Calculated properties

Compound & Space group & System & Functional & Remark & Result \\
\hline
alpha-aluminum(III) oxide & - & La on the Al site neighboring Zn on the Al site (La_Al–Zn_Al), charge 0, spin 1/2, about C1 symmetry, nucleus: Al with 6 O at 1.80 to 1.98 Å, 1.97 Å from the atom with the most spin & PBEsol on HSE06 geometries & - & ∫(ρ↑ − ρ↓) dV over the atom's Voronoi cell -0.005 electrons \\
Sc/V co-substituted Pca2₁ ZrO₂ (Sc on 9.38% of cation sites, V on 9.38% of cation sites) & - & zero external stress, single Zr₂₆Sc₃V₃O₆₄ SQS cell, lowest-lying free (unconstrained) switching path found, 32-f.u. cell & r2SCAN+rVV10 & not checked against measurements & ferroelectric switching energy barrier 7.0 meV per formula unit \\
PdSi & Pnma & free-standing 1.38 nm thick (010) film, 8 atomic layers, 300 K, current along [100] & PBEsol on rescaled r2SCAN geometries & not checked against measurements & ballistic conductance per unit width G/W 8.87 G₀/nm; ballistic conductance per unit cross-sectional area 0.501 ×10¹⁵ S/m²; ballistic conductance per area normalized to the bulk value 0.828; conductivity ratio σ/σ_bulk assuming equal, constant relaxation times 0.518 \\
adsorbate-free cubic-phase TaN(100) with structural distortion & - & surface Ta atom (bonded to 5 N, and to Cl and W of the adsorbate; 0.4 Å below the adsorbate-free surface's top heavy atom; one of 2 alike) beside intact adsorbed WCl5, areal coverage of 0.65 per square nanometer & r2SCAN ΔSCF on r2SCAN+rVV10 geometries & its lab check passed, but had no case like this; the thin slab distorts; the surface is metastable, as it has a lower form; the slab is probably too thin, so it may be 0.4 eV off; its calibration, in a metal, may not carry over & Ta 4f7/2 core-level binding energy relative to EF (calibrated against one experimental peak) 24.06 eV \\
2D SiTe (monolayer, SnS prototype) & - & lowest form kept from a search in a 2×2 cell, on the polar form's lattice, space group Pmn21 & r2SCAN+rVV10 & not checked against measurements; only roughly relaxed, and may have returned to the polar or another known form & magnitude of the vacuum-level offset between its two sides 0.00 V; thickness measured from the bottom atomic plane to the top atomic plane 2.86 Å \\
GaAlAs₂ (space group P-4m2) in which Be replaces 6.25% of the Ga atoms (6.8×10²⁰ cm⁻³) & - & ordered alloy, periodic dopants in charge state q = 0, undoped lattice parameters from r2SCAN, w/o SOC & LAK on r2SCAN geometries & not checked against measurements & root-mean-square matrix element for hole scattering by dopants, multiplied by the cell volume, at wavevector transfer 0.55 Å⁻¹ and 0.21 eV from the band edge 15 eV Å³ \\
aminated m-HfO₂(001) surface with bridging NH₂ and bridging OH coverages of 3.8 and 3.8 nm⁻², respectively & - & O atom (bonded to C, and to Hf of the surface; accepting an H bond from O) of intact adsorbed hexafluoroacetylacetone (enol), areal coverage of 0.95 per square nanometer & r2SCAN ΔSCF on r2SCAN+rVV10 geometries & not checked against measurements; the surface is metastable, as it has a lower form; at best metastable, as a reacted form is lower; a bond of the surface opens & O 1s XPS binding-energy shift relative to O bonded to C in gaseous 1,1,1,5,5,5-hexafluoro-2,4-pentanedione -3.50 eV; initial-state part of the O 1s shift (relative to O bonded to C in gaseous Hhfac) -2.35 eV; final-state shift ΔEf of the O 1s level relative to O bonded to C in gaseous 1,1,1,5,5,5-hexafluoro-2,4-pentanedione -1.15 eV \\
rutile titanium(IV) oxide & P4₂/mnm, No. 136 & Ga on the Ti site neighboring an interstitial H atom (Ga_Ti–Hᵢ), charge -1, spin 1/2, about C1 symmetry, nucleus: Ga with 6 O at 1.94 to 2.03 Å, part of the defect, 3.5 Å from the atom with the most spin & PBEsol on HSE06 geometries & the isotropic part lacks core polarization & isotropic hyperfine parameter a(⁶⁹Ga) 1.17 MHz; anisotropic part (A∥ − a_iso)/2 of the ⁶⁹Ga hyperfine interaction 0.17 MHz \\